Calculated properties

When FeCo3 [Pmma] is calculated with r2SCAN, the average volume per atom is 11.2 Å³/atom.